Simulation summary

Task: estimate the DFT-r2SCAN result for the osmium germanide OsGe (P2_13).
Answer: lattice thermal conductivity along the most conductive direction at 300 K (BTE, r2SCAN) 9.03 W/(m·K) and κL(isotopically pure)/κL(natural) − 1 (r2SCAN, 300 K) 1.7 %

Task: estimate the r2SCAN+rVV10 result for the copper zinc aluminum telluride CuZn2AlTe4 (I-42m).
Answer: lattice thermal conductivity along the most conductive direction at 300 K (BTE, r2SCAN) 12.64 W/(m·K) and isotope effect P = κ_pure/κ_nat − 1 on the lattice thermal conductivity at 300 K in vdW-corrected r2SCAN 2.74 %

Task: estimate the DFT-r2SCAN result for ScAlO3 perovskite (Pnma).
Answer: lattice thermal conductivity along the most conductive direction at 300 K (BTE, r2SCAN) 12.66 W/(m·K) and κL(isotopically pure)/κL(natural) − 1 (r2SCAN, 300 K) 0.26 %

Q: What does DFT-r2SCAN give for the lithium titanium tin oxide Li4Ti3Sn2O12 (C2/c) (temperature: 300)?
A: The lattice thermal conductivity along the most conductive direction at 300 K (BTE, r2SCAN) is 2.99 W/(m·K), the Tr(κL)/3 of the isotopically pure material at 300 K (BTE, r2SCAN functional) is 2.58 W/(m·K), the four-phonon scattering fraction for heat-carrying modes at 300 K from the Boltzmann transport equation with r2SCAN is 18.5 %, the phonon mean free path at 50% cumulative lattice thermal conductivity at 300 K (BTE, r2SCAN) is 11.7 nm, the κph,a (300 K, r2SCAN BTE) is 2.73 W/(m·K) and the b-axis lattice thermal conductivity at 300 K from the Boltzmann transport equation with r2SCAN is 2.57 W/(m·K).

Q: What does r2SCAN+rVV10 give for Zn2Sn2SbP3 (C2)?
A: The lattice thermal conductivity along the most conductive direction at 300 K (BTE, r2SCAN) is 19.96 W/(m·K).

Q: What does r2SCAN+rVV10 give for antimony trisulfide (Sb2S3) (Pnma)?
A: The lattice thermal conductivity along the most conductive direction at 300 K (BTE, r2SCAN) is 2.65 W/(m·K).

Q: What does DFT-r2SCAN give for Ti3GeO8 (C222)?
A: The lattice thermal conductivity along the most conductive direction at 300 K (BTE, r2SCAN) is 12.88 W/(m·K).

Task: estimate the DFT-r2SCAN result for sphalerite (zinc sulfide).
Answer: lattice thermal conductivity along the most conductive direction at 300 K (BTE, r2SCAN) 36.10 W/(m·K)